Calculated properties

An O atom (bonded to 2 Si at 1.61 to 1.68 Å with an angle of 119°; 3.1 Å from the defect's centre; 0.4 Å into the amorphous SiO2 from the interface) at a Ge dangling bond (backed by two Si and one Ge) (charge -1; 0.9 Å into the Si0.25Ge0.75 from the interface) in a stack of SiO2 on strain-relaxed Si0.25Ge0.75(001) was studied in PBEsol ΔSCF on HSE06 geometries (remark: atoms' shifts narrowly missed their lab check; one small model of the interface; the alloy is an ordered stand-in), where its O 1s chemical shift relative to the same atom in the absence of the defect equals -0.47 eV, its O 1s ΔBE, initial-state part (with defect minus without, same atom) equals -0.43 eV and its final-state contribution to the O 1s core-level shift relative to the same atom without the defect equals -0.04 eV.
a van der Waals heterostructure of monolayer PtS2 on polar monolayer Al2Te3 (α-In2Se3 structure) (2×2 on √3×√3 cells, rotated by 30°, the polar layer strained to fit, the polar layer's dipole towards PtS2, which lies on its fourfold side) was studied in r2SCAN+rVV10 (remark: not checked against measurements; rough, as the gap is nearly or fully closed), where its valence band maximum relative to the vacuum above (at 0.40 of the way from Γ to K in the supercell's folded zone) equals -4.657 eV, its layer-projected weight of the valence band maximum (VBM) on layer 1 from the bottom equals 100 %, its layer-projected weight of the valence band maximum (VBM) on layer 2 from the bottom equals 0.00 %, its conduction band minimum relative to the vacuum above (at 0.92 of the way from Γ to M in the supercell's folded zone) equals -4.640 eV, its fraction of the CBM state localized on layer 1 from the bottom equals 2 % and its fraction of the CBM state localized on layer 2 from the bottom equals 98 %.
Within PBEsol on rescaled r2SCAN geometries, the S interstitial in IrSi (Pnma) (under 1 bar of S2, if no compound forms) (remark: not checked against measurements) is found to have a log10 of the sulfur solubility (atoms per host atom) at 100 °C of -34.3, a log10 of the sulfur solubility (atoms per host atom) at 400 °C of -21.5 and a log10 of the sulfur solubility (atoms per host atom) at 800 °C of -15.6.
A pair made of Bi at a substitutional site and a lattice vacancy in diamond cubic Si (Fd-3m) (charge 0, spin 1/2, about Cs symmetry, nucleus: Si with 4 Si at 2.36 Å, 3.84 Å from the atom with the most spin, mean of 2 alike) was studied in DD-PBE0 on HSE06 geometries (remark: the ground state is unsure; may be spin-contaminated), where its N↑ − N↓ in the atom's Voronoi cell equals 0.030 electrons.
N_i near the SiO2/Si3N4 interface (1.2 Å into the amorphous SiO2 from interface 1, bonded to 1 N at charge +3, bonded to 3 Si at charge -3) was studied in HISS (remark: one site in one model; its rebonding leaves an atom further out short of a bond; the defect moves or rebonds away from this site; not converged with the cell's size; its depth differs with its charge; the same calculation in HSE06 missed its lab check), where its Fermi level above the amorphous Si3N4 VBM at which charge states +2 and +1 have equal formation energy equals 0.76 eV.
the transition state of the gas-phase abstraction Zr(N(CH3)2)4 + H → Zr(CH3NCH2)(N(CH3)2)3 + H2 (doublet path) was studied in ωB97X-D3(BJ), where its absolute value of the imaginary frequency equals 1073 cm⁻¹, its Hirshfeld partial charge summed over the first reactant's atoms equals 0.07 e and its net spin population on the first reactant fragment equals 0.48.
Within RPBE ΔSCF on r2SCAN+rVV10 geometries, a C atom (bonded to H, 2 C and Co; one of 3 alike) of intact adsorbed CoCp2 on clean (110) surface of molybdenum (coverage 0.89 per nm²) (remark: its lab check passed, but had no case like this; partly dissociated, with a bond stretched by over 18%) is found to have a binding energy of the C 1s photoemission line (zero at the Fermi level, calibrated using one measured line) of 284.08 eV.
Within r²SCAN, an O atom (neighbours Ga at 1.93 Å (which has 3 O), Zn at 1.94 Å (4 O), Zn at 1.99 Å (4 O), Zn at 2.04 Å (3 O); 2.41 Å from the defect) at an O vacancy holding two H (charge 0; as two H on metals; the missing O was bonded to 1 Ga and 3 Zn; nearest metals Ga at 1.7 Å, Zn at 2.2 Å, Zn at 2.4 Å, Zn at 2.5 Å and Zn at 3.3 Å) in amorphous Ga-Zn oxide (Ga:Zn = 1:2) (remark: such values missed their lab check; a learned potential made the glass; includes a lasting rearrangement of the glass) is found to have an oxygen-17 quadrupolar coupling C_Q of -2.41 MHz and a quadrupolar asymmetry of 0.35.
Within HSE06 on r2SCAN+rVV10 geometries, ZnO with 12.5% cation-site Sc doping compensated by 6.25% cation-site vacancies in the layered-hexagonal (h-BN-type) phase, layers held planar (stress-free, one quasi-random Zn39Sc6O48 cell) (remark: not checked against measurements) is found to have a VBM position with the wurtzite VBM as zero, anion-aligned of -0.12 eV and a conduction band edge position relative to the wurtzite conduction band edge, aligned at the anions of 0.03 eV.
An O atom (bonded to 2 In and 1 Zn at 2.02 to 2.34 Å) in amorphous In-Zn-O with In:Zn = 2:1 (defect-free, quenched sample 6) was studied in HSE06 on r2SCAN geometries (remark: such values missed their lab check; a learned potential made the glass), where its oxygen-17 quadrupolar coupling C_Q equals -5.52 MHz.
SiCl4 adsorbed on Ni/Si-terminated NiSi(111) precovered with 1.9 (EtCp) per nm² (1.54 nm² cell) was studied in rev-vdW-DF2, where its q_ads (Bader) equals -0.03 e, its ΔΦ_ads equals 0.05 eV and its highest harmonic vibrational frequency of the adsorbate equals 589 cm⁻¹.
the gas-phase dissociation NbF5(NMe3) → NbF5 + NMe3 was studied in r2SCAN-D4//ωB97X-D3(BJ) (remark: not checked against measurements), where its BDE(0 K) equals 1.24 eV.
Within PBEsol on r2SCAN geometries, an extra Mg atom in amorphous Hf41Si11N48 (relaxed from the largest voids, mean over sites) (remark: not checked against measurements; a learned potential made the glass) is found to have a solution energy with respect to elemental bulk Mg of 0.17 eV.
Within DD-r2SCAN, C on Al's site in alpha-Al2O3 (R-3c) (net spin 0 μB at charge +1 and 1 μB at charge 0) (remark: such barriers missed their lab check, and real ones can be far lower) is found to have a classical e⁻ capture barrier (CCD curve crossing, q_initial = +1) of 1.78 eV, a nonradiative electron capture barrier in the Marcus approximation, charge state +1 before capture of 0.60 eV, a classical barrier for hole capture at charge state 0 (configuration-coordinate diagram) of 1.74 eV and a non-radiative hole-capture barrier by Marcus theory, starting from charge state 0 of 1.42 eV.
An O atom (bonded to 4 Zn; 3.49 Å from the defect) at two interstitial H from a split H2 (charge 0; as one H on metal and a hydroxyl; the metals nearest to either H are Zn at 1.6 Å, Zn at 2.4 Å, Zn at 2.5 Å, In at 2.6 Å and In at 2.7 Å) in amorphous In-Zn-O with In:Zn = 1:5 was studied in HSE06 on r2SCAN geometries (remark: such values missed their lab check; a learned potential made the glass; includes a lasting rearrangement of the glass), where its oxygen-17 quadrupolar coupling C_Q equals 1.56 MHz.
Within r2SCAN with a full core hole, an O atom (neighbours Ga at 1.83 Å (which has 4 O), Ga at 1.86 Å (4 O), Zn at 1.91 Å (4 O)) in amorphous Ga-Zn-O with Ga:Zn = 1:1 (defect-free, quenched sample 7, 1 eV broadening, energy scale calibrated to ZnO's measured peak) (remark: not checked against measurements; a learned potential made the glass) is found to have a X-ray absorption cross-section σ at O K-edge peak 1 of 2 of 1.33 Mb and an O K-edge XAS peak cross-section (peak 2 of 2) of 0.46 Mb.
The Ni interstitial in bixbyite In2O3 (charge +2, 2 unpaired electrons) was studied in GGA-PBEsol, where its 2nd to 4th shortest Ni–In interatomic distance equals 2.64 Å and its bond-stretching force constant between nickel and each of its 2nd to 4th closest indium atoms equals 4.7 eV/Å².
the reaction CCCHC(C)O* → CHCC* + CCO* on Al/Cu-terminated η2-CuAl(001) (axes b < c < a) was studied in harmonic transition-state theory on r2SCAN+rVV10//rev-vdW-DF2 (remark: the same calculation in rev-vdW-DF2 missed its lab check on barriers; the surface itself rearranges; a much lower path may exist), where its base-10 logarithm of the forward reaction rate constant in s⁻¹ at 200 °C equals -1.1, its base-10 logarithm of the forward reaction rate constant in s⁻¹ at 300 °C equals 1.6 and its base-10 logarithm of the forward reaction rate constant in s⁻¹ at 400 °C equals 3.5.
a Si vacancy near the interface of nitrided SiO2 on Si(110) (2.7 Å into the Si from interface 1, at a site bonded to 4 Si) was studied in HISS (remark: one site in one model; shallow levels aren't counted; a nearby site is lower; a lower state of another sort isn't counted; the defect moves or rebonds away from this site; includes a wider rearrangement of the stack; its rebonding leaves an atom further out short of a bond), where its equilibrium trap charge state with E_F at E_v of Si equals 1 e and its stable charge state at the Si CBM equals 0.00 e.
Within r2SCAN+rVV10, HF/4H-SiC(11-20) at 7.5 HF nm⁻², from the clean surface (1.07 nm² cell) (remark: from a provisional projection) is found to have a mean F-Si ICOHP for added fluorine bonded to 1 Si of -8.61 eV and a mean F-Si bond order (ICOBI) for added F bonded to 1 Si of 0.65.
Interstitial Cu in zinc-blende SiGe (F-43m) (an ordered alloy, net spin 0 μB at charge +1 and 1 μB at charge 0) was studied in HSE (remark: such energies were too low in their lab check), where its vertical emission energy for radiative electron capture at charge state +1 equals 0.17 eV, its vertical excitation energy from the defect level to the CBM, initial charge state 0 equals 0.20 eV, its vertical emission energy for recombination of a valence band hole with the defect in charge state 0 equals 0.90 eV and its E_abs for hole photoemission to the valence band from q = +1 (vertical) equals 0.92 eV.
the aqueous cleavage of the Si-O bond of Si(OH)3-OAs(OH)2 (a cluster model of arsenic-doped oxide) by HF with H3PO4 (3 further explicit waters, etchant at 1 mol/L, its parts already together, associative path) was studied in PBE0-D3(BJ)/SMD//B3LYP-D4 (remark: this method missed its lab check), where its ΔG_PC relative to isolated reactants (T = 25 °C) equals -13.5 kJ mol⁻¹.
Within GGA-PBEsol, magnesium- and molybdenum-codoped wurtzite GaN, with 12.5% and 4.17% of cation sites occupied, respectively (stress-free, one quasi-random Ga40Mg6Mo2N48 cell, uniform polarization reversal through the layered hexagonal structure) (remark: not checked against measurements) is found to have a switching barrier E_b of 312.6 meV per formula unit, an energy difference between the reversed and initial states at fixed dopant positions of 5.9 meV per formula unit and a spontaneous polarization P_s (half the switched charge along c) of 129.6 μC/cm2.
The H interstitial in cubic GaP (net spin 1 μB at charge 0 and 0 μB at charge -1, in a metastable form at charge 0) was studied in DD-r2SCAN (remark: one charge is never the lowest (negative U)), where its configuration-coordinate difference ΔQ between the q = 0 and q = -1 equilibrium geometries equals 4.74 amu^½ Å and its largest shift in atomic position between the relaxed 0 and -1 charge states equals 0.51 Å.